YNi4B in P6/mmm was studied in DFT-PBEsol, where its mean density of states in a window of roughly ±0.4 eV centred on E_F equals 0.587 states/eV per atom. Within DFT-PBE, ordered Sn0.25Si0.25Ge0.5 in No. 6 (-0.75% biaxial strain in the (100) plane) is found to have a mean density of states in a window of roughly ±0.4 eV centred on E_F of 0.074 states/eV per atom, an elastic strain energy of 1.147 meV atom⁻¹ and a direction-averaged in-plane stress σ_ip (positive for tension) of -0.898 GPa. In3Na5O4 in No. 65 was studied in DFT-PBE, where its mean density of states in a window of roughly ±0.4 eV centred on E_F equals 0.290 states/eV per atom. ordered YScAl0.5In0.5Sb3 in No. 10 was studied in LAK, where its mean density of states in a window of roughly ±0.4 eV centred on E_F equals 0.352 states/eV per atom.